When the reaction Mg-O-H* + InMe3 → Mg-O-InMe2* + CH4 (next cycle's ligand exchange; following O-H* + MgCp2 → O-Mg(C5H5)* + CpH and then O-Mg(C5H5)* + H2O → O-Mg(OH)* + CpH; the grafted Mg is bonded to two O and one OH of the surface) on α-cristobalite SiO2(101) with 4.9 single silanols per nm² (1.63 nm² cell) is calculated with RPBE//r²SCAN+rVV10 (remark: r2SCAN+rVV10 missed its lab check on barriers; the reference surface relaxed to a lower form; the starting fragment isn't quite the equation's), the activation barrier (from the adsorbed state) is 0.33 eV, the transition-state energy (relative to the separated reactants) is 0.16 eV and the reverse barrier (from the adsorbed products) is 1.75 eV.
We ran rev-vdW-DF2//r²SCAN+rVV10 on the etch step (*N)2(*NH)Si(NH2) + HCl(g) + H2O(g) → (*N)2(*NH)SiCl + H2O(g) + NH3(g) (HCl replacing NH2, with H2O as the proton's relay) on beta-Si3N4 (0001) surface bearing 6.0 NH2 and 6.0 NH per nm² (1.50 nm² cell) (remark: r2SCAN+rVV10 missed its lab check on barriers; a higher saddle may lie on the way; the saddle covers only a later part of the step) and found that its activation barrier (from the adsorbed state) is 1.95 eV and its transition-state energy (relative to the separated reactants) is 0.30 eV.